crystal	space group	case	functional	formation energy from the elements [eV/atom]	experimental value
rhombohedral lithium lanthanum arsenide (Li6LaAs3)	R-3m, #166	-	r2SCAN	-1.03	-
ZrCo3Rh4	P4/mmm	-	r2SCAN	-0.24	-
tetragonal niobium cobalt carbide (NbCoC)	P4/mmm, #123	-	r2SCAN	-0.21	-
U4Co3Ni	P-4m2	-	r2SCAN	-0.22	-
monoclinic In2Ge3Sb2	Pm, #6	-	r2SCAN+rVV10	-0.06	-
triclinic Cu2PF	P-1, #2	-	r2SCAN+rVV10	-0.85	-
orthorhombic scandium telluride (Sc2Te3)	Pbcn, #60	nonmagnetic calculation	r2SCAN+rVV10	-1.36	-
orthorhombic barium zinc oxide (Ba3Zn2O5)	Ccce, #68	-	r2SCAN	-2.35	-
triclinic MgNiGe3As4	P-1, #2	nonmagnetic calculation	r2SCAN+rVV10	-0.19	-
tetragonal silver gold selenide (AgAuSe2)	P42/mmc, #131	-	r2SCAN	-0.06	-
trigonal Ti-Nb-Mn compound Ti3Nb2Mn7	P-3m1, #164	-	r2SCAN	-0.04	-
tetragonal Mn-Ru-Cu-Al compound MnRuCuAl2	I4mm, #107	-	r2SCAN	-0.44	-
monoclinic zinc niobium telluride (Zn2Nb2Te5)	Cm, #8	-	r2SCAN+rVV10	-0.42	-
BPF6	Pmmn	-	r2SCAN+rVV10	-2.68	-
Ba2Mn2O5	P1	-	r2SCAN	-2.55	-
monoclinic YSbF8	P21, #4	nonmagnetic calculation	r2SCAN+rVV10	-3.26	-
Sr6CoRh3	P63/mcm	-	r2SCAN	-0.03	-
rhombohedral BAsO3Se	R3, #146	-	r2SCAN+rVV10	-1.40	-
Na3V2Mn2H12	P-4	-	r2SCAN+rVV10	-0.12	-
orthorhombic Cu-Pb compound CuPb3	Cmce, #64	nonmagnetic calculation	r2SCAN+rVV10	0.11	-
cubic vanadium manganese oxide (V3MnO)	Pm-3m, #221	nonmagnetic calculation	r2SCAN	-0.57	-
tetragonal beryllium phosphide (Be3P2)	I41/acd, #142	-	r2SCAN	-0.33	-
monoclinic tungsten rhodium arsenide (WRh3As5)	P21/m, #11	-	r2SCAN+rVV10	-0.39	-
NbN2	C2/m	-	r2SCAN	-0.91	-
tetragonal magnesium selenide (MgSe)	P4222, #93	-	r2SCAN	-1.20	MgSe (phase not stated): formation enthalpy -1.414 eV/atom
Bi2ZrSnS6	P21/m	-	r2SCAN+rVV10	-0.84	-
orthorhombic bismuth cobalt gallium oxide (BiCo2GaO5)	Pca21, #29	-	r2SCAN+U+rVV10	-1.46	-
TmWO3(PO4)	P-1	-	r2SCAN+rVV10	-2.90	-
CsFeSe2	Immm	-	r2SCAN	-0.99	-
tetragonal WSi2O7	P4bm, #100	-	r2SCAN+rVV10	-2.71	-
monoclinic gold aluminum silicide (AuAlSi2)	Pm, #6	-	r2SCAN	-0.16	-
cubic manganese nitride (MnN2)	Fd-3m, #227	-	r2SCAN	0.42	-